aqueous Si-C bond scission in Si(OH)F2-CH3 (low-k OSG cluster model) by 2 HF, microsolvated by 3 additional H2O, c(preassociated etchant) = 1 mol/L, associative path by LC-ωPBE-D3(BJ)/SMD//B3LYP-D4 (remark: this method missed its lab check; a structure keeps a stray imaginary mode) -> Gibbs energy of the first transition state relative to the separated reactants (2 Si-F bonds form and 3 H transfers, 25 °C) 140.9 kJ/mol
reaction Ru(tmm)(CO)3* → Ru(CH2C(CH)CH2)(CO)3* + H* on Al/Ru-terminated RuAl(110), tmm: trimethylenemethane by r2SCAN+rVV10//rev-vdW-DF2 (remark: the same calculation in rev-vdW-DF2 missed its lab check; the slab's lower magnetic state isn't used) -> E_a,app (from the gas-phase reactant) -3.28 eV
F at the symmetric Σ3 (111)[1-10] tilt GB in body-centered cubic W, interstitial, 1.44 solute atoms/nm² by PBEsol + spin-orbit coupling + Landauer transport (remark: the same calculation in r2SCAN missed its lab check on pure metals' clean boundaries; may not be converged) -> increase in resistance-area product over the clean boundary -0.070 fΩ m², RA 1.37 fΩ m², 1 − T̄ (T̄ = mean electron transmission probability) 52.0 %, Landauer conductance per unit area 0.3789 ×10¹⁵ S/m²
atomic N on the Si-terminated C49-TiSi2(021) surface, axes a < c < b, the most weakly bound atom of an adsorbed layer of 9.8 N atoms/nm² (8 per cell), with the others left on the surface, most stable site by rev-vdW-DF2 (remark: the real surface would probably be partly covered by its own adatoms; the layer reconstructs the surface, and other reconstructions may be lower; metastable, as a structure with one of the layer's atoms under the surface lies lower) -> N local vibrational mode (LVM) frequency, lowest of three, host frozen 270 cm^-1, N vibrational frequency (second highest of three modes, frozen lattice) 411 cm^-1, highest of the three vibrational frequencies of N (host atoms fixed) 779 cm^-1
cleavage of the Zr–O bond by aqueous HF2⁻ in the ZrF3-OZr(OH)3 cluster model of ZrO2, with 3 extra explicit water molecules and 1 M etchant, route where the new group first attaches to the metal by PBE0-D3(BJ)/SMD//B3LYP-D4 (remark: this method missed its lab check; includes the metal's uptake of water; the metal may hold too few waters; forms with a further bridge, which can be much lower, were left out) -> relative free energy of the second TS (reference: separated reactants), Zr–F bond forming as the Zr–O bond breaks, 25 °C -70.1 kJ mol⁻¹
amorphous indium zinc oxide with an atomic In:Zn ratio of 1:2, O atom (bonded to 2 In and 2 Zn; 3.16 Å from the defect) at interstitial H (charge -1; as H on metal; nearest metals Zn at 1.6 Å, In at 1.8 Å, Zn at 2.3 Å, Zn at 3.3 Å and In at 3.4 Å) by HSE06 on r2SCAN geometries (remark: such values missed their lab check; a learned potential made the glass; usually not the lowest form at this charge) -> C_Q(¹⁷O) -0.99 MHz
amorphous Si3N4 surface carrying 4.3 × 10¹⁴ NH2/cm² and 4.3 × 10¹⁴ NH/cm², band of the C-H stretch of CH3 bonded to N (the 3rd highest in wavenumber of 3 such; one mode per cell) at the reacting site after the step N-H* + Hf(NMe2)4 → N-Hf(NMe2)3* + HNMe2, 1.2 nm² per periodic cell by PBEsol (remark: such values missed their lab check in r2SCAN+rVV10; one small patch, and a learned potential made the glass; the product may have lower forms) -> ν̃_harm 2872 cm^-1
ZrF4(ad) + H(ad) → ZrF3(ad) + HF(ad) on Si-terminated ZrSi2(021), axes chosen so that c < a < b by harmonic transition-state theory on r2SCAN+rVV10//rev-vdW-DF2 (remark: the same calculation in rev-vdW-DF2 missed its lab check on barriers; the path's real top is probably higher; only an estimate, as no saddle converged) -> base-10 logarithm of the per-site forward rate constant in s⁻¹ at 200 °C and unit coverages -8.6, base-10 logarithm of the per-site forward rate constant in s⁻¹ at 300 °C and unit coverages -4.5, base-10 logarithm of the per-site forward rate constant in s⁻¹ at 400 °C and unit coverages -1.6, log10 of the backward rate constant in site⁻¹ s⁻¹ at 300 °C and unit coverages 8.4
gas-phase dissociation AlMe2(CH2Ph) → AlMe(CH2Ph) + CH3 by CCSD(T)//ωB97X-D3(BJ) (remark: not checked against measurements) -> D_0 3.54 eV
GaAs (gallium arsenide) (space group #216), O_i at the Ga-terminated core of the 30° Shockley partial, Burgers vector 1/6⟨112⟩, line along ⟨110⟩, glide plane (111), core structure: glide set, with its core atoms paired along the line, one defect per 16.0 Å of line by dielectric-dependent r2SCAN hybrid on r2SCAN geometries (remark: the same calculation in r2SCAN missed its lab check in Si) -> E_b to the dislocation (q = 0, E_b > 0 attractive) 1.47 eV
BaF2(111) surface, reaction Ba(CH3)* + F* + CH4(g) → Ba(CH3)2* + HF(g) at a top Ba atom (originally bonded to 7 F), 1.48 nm² slab cell by rev-vdW-DF2//r2SCAN+rVV10 (remark: not checked against measurements) -> ligand-uptake reaction energy 3.13 eV
wurtzite AlN (space group #186), Y-O pair (Y_Al–O_N), charge 0, spin 1/2, about C1 symmetry, nucleus: Y with 4 N at 2.14 to 2.92 Å and 1 O at 2.22 Å, part of the defect, 2.99 Å from the atom with the most spin by HSE06 (remark: this charge is never the stable one) -> ∫(ρ↑ − ρ↓) dV over the atom's Voronoi cell 0.230 electrons, site-projected net spin of s character (PAW sphere) 0.016 electrons, l = 1 component of the spin population in the atom's PAW sphere 0.083 electrons, d-orbital spin population in the atom's PAW sphere 0.138 electrons, f-projected spin magnetization within the atom's PAW sphere 0.012 electrons